Cu2Al2S3Te (space group C2) was studied in GGA-PBEsol (remark: doubtful), where its mean electronic relative permittivity equals 7.868 and its long-wavelength refractive index (mean over directions) equals 2.805. Within DFT-LDA, Ga substituting for Si (site 4 of 4) in SnGe5Si2 (space group P3m1) (1 in 12) is found to have a calculated gap between filled and empty levels of 0.000 eV.